[r2SCAN] Au15Ag20V [Pmm2, no. 25]: volume = 17.3 Å³/atom
[r2SCAN] TiCo2Si [Fm-3m, no. 225]: shear modulus = 117 GPa, Young's modulus = 298 GPa
[HSE06] Al4CdP4Se [R3m, no. 160]: calculated band gap = 2.26 eV
[r2SCAN] Al3Pd2Sm [P6/mmm, no. 191]: shear modulus = 66 GPa, Young's modulus = 168 GPa